DFT results

We ran r²SCAN ΔSCF on r²SCAN+rVV10 geometries on a Hf atom (in C2H6HfO2; bonded to 2 O, and to 3 O of the surface) of the adsorbed product of the step O-H* + O-Hf(OMe)3* → (O)2Hf(OMe)2* + MeOH (earlier: Hf(OMe)4 monomer binds at O-H and loses OMe as MeOH) on hydroxyl-covered monoclinic HfO2(-111) with OH densities of 2.3 nm⁻² (terminal) and 2.3 nm⁻² (bridging) (surface coverage 0.76 nm⁻²) (remark: not checked against measurements; the product may have lower forms; less sure for a transition metal in a compound) and found that its core-level Hf 4f7/2 binding-energy shift (relative to Hf bonded to 4 O in gaseous Hf(OMe)4) is -0.44 eV, its initial-state part of the Hf 4f7/2 shift (relative to Hf bonded to 4 O in gaseous Hf(OMe)4) is 0.83 eV and its final-state (screening) part of the Hf 4f7/2 shift (relative to Hf bonded to 4 O in gaseous Hf(OMe)4) is -1.27 eV.